{"compound": "ScYAlN3", "space_group": "P3m1", "method": "GGA-PBEsol", "remark": "doubtful: the gap is so narrow that the bands may be inverted", "harmonic mean of the directional hole effective masses [m₀]": 0.427}
{"compound": "Y2In3GaN6", "space_group": "Cm", "method": "GGA-PBEsol", "harmonic mean of the directional hole effective masses [m₀]": 1.476}
{"compound": "In2Ga6TeSe7", "space_group": "P3m1", "system": "under +1.8% shear between [1-100] and [0001]", "method": "PBE+D3(BJ)", "harmonic mean of the directional hole effective masses [m₀]": 0.146, "energy relative to the unstrained structure [meV atom⁻¹]": 0.261, "τ_shear [GPa]": 0.178}
{"compound": "ScInAl2Se6", "space_group": "R3", "method": "GGA-PBEsol", "harmonic mean of the directional hole effective masses [m₀]": 0.782, "Hill shear modulus [GPa]": 30.35, "VRH Young's modulus [GPa]": 79.96, "c11 [GPa]": 115.9, "c12 [GPa]": 55.54}
{"compound": "Ge3Si5", "space_group": "P3m1", "method": "GGA-PBE", "remark": "doubtful: the gap is so narrow that the bands may be inverted", "harmonic mean of the directional hole effective masses [m₀]": 0.143}
{"compound": "KBiTi2O6", "space_group": "P4/mmm", "system": "P = 5 GPa", "method": "GGA-PBEsol", "remark": "doubtful", "harmonic mean of the directional hole effective masses [m₀]": 1.493}
{"compound": "MgLaAlO4", "space_group": "I4mm", "method": "SCAN", "harmonic mean of the directional hole effective masses [m₀]": 2.033}
{"compound": "Ge2SSe", "space_group": "Pmn21", "method": "rev-vdW-DF2", "harmonic mean of the directional hole effective masses [m₀]": 0.312, "Hill shear modulus [GPa]": 20.09, "VRH Young's modulus [GPa]": 48.92, "VRH Poisson's ratio": 0.218}
{"compound": "GaInBN3", "space_group": "P3m1", "method": "GGA-PBE", "harmonic mean of the directional hole effective masses [m₀]": 0.353}
{"compound": "SnBi2Te4", "space_group": "R-3m", "method": "rev-vdW-DF2", "harmonic mean of the directional hole effective masses [m₀]": 0.086}
{"compound": "MgZn4S5", "space_group": "R3m", "method": "PBE+D3", "harmonic mean of the directional hole effective masses [m₀]": 0.500}
{"compound": "Li3GaAs2Mo2O14", "space_group": "P-1", "method": "GGA-PBE", "remark": "doubtful", "harmonic mean of the directional hole effective masses [m₀]": 3.322}
{"compound": "NaLaTi2O6", "space_group": "I-42m", "method": "GGA-PBE", "remark": "doubtful", "harmonic mean of the directional hole effective masses [m₀]": 2.031}
{"compound": "In3GaSe4", "space_group": "P3m1", "system": "+0.5% uniaxial strain along [0001]", "method": "PBE+D3(BJ)", "harmonic mean of the directional hole effective masses [m₀]": 0.132}
{"compound": "B1 barium sulfide", "method": "GGA-PBE", "harmonic mean of the directional hole effective masses [m₀]": 0.576}
{"compound": "Mg2CdCaSe4", "space_group": "Cm", "system": "fixed Mg2CdCaS4 cell", "method": "r²SCAN", "harmonic mean of the directional hole effective masses [m₀]": 0.600}